Calculations on potassium cadmium bromide (K2CdBr4) [P2_1] with r2SCAN+rVV10 yield an average electron effective mass of 0.46 m₀.

With r2SCAN+rVV10, we obtain for Cu2CdGeTe3Se [Cm] an average electron effective mass of 0.21 m₀.

With r2SCAN+rVV10, we obtain for cesium lithium scandium bromide (CsLiScBr5) [C2/c] an average electron effective mass of 3.00 m₀.

Calculations on rubidium lithium vanadium selenide (RbLi2VSe4) [I-42m] with r2SCAN+rVV10 yield an average electron effective mass of 1.50 m₀.

Calculations on copper scandium telluride (Cu3ScTe3) [R-3] with r²SCAN yield an average electron effective mass of 1.10 m₀.

Calculations on defect chalcopyrite MnGa2Se4 with r²SCAN yield an average electron effective mass of 0.42 m₀.

Calculations on BaZn2(PO4)2 [R-3] with r²SCAN yield an average electron effective mass of 0.48 m₀.

With r2SCAN+rVV10, we obtain for C14H14N4O6 [P-1] an average electron effective mass of 4.60 m₀.

With r2SCAN+rVV10, we obtain for NaH2AsO4·H2O [P2_1/m] an average electron effective mass of 0.56 m₀.

Calculations on cesium silver selenide (CsAgSe) [Cmcm] with r2SCAN+rVV10 yield an average electron effective mass of 0.52 m₀.

Calculations on GaSe2 [P-1] with r2SCAN+rVV10 yield an average electron effective mass of 0.50 m₀.

With r²SCAN, we obtain for Cu2CdSiTeSe3 [Cm] an average electron effective mass of 0.12 m₀.

With r2SCAN+rVV10, we obtain for barium tantalum selenide (Ba3Ta2Se8) [P2] an average electron effective mass of 0.50 m₀.

Calculations on CdGa2SiO6 [C2/c] with r²SCAN yield an average electron effective mass of 0.36 m₀.

With HSE, we obtain for barium zinc fluoride (Ba2Zn2F9) [Pnma] an average electron effective mass of 2.10 m₀.

Calculations on potassium sodium titanium oxide (KNaTiO3) [C2/c] with r²SCAN yield an average electron effective mass of 5.60 m₀.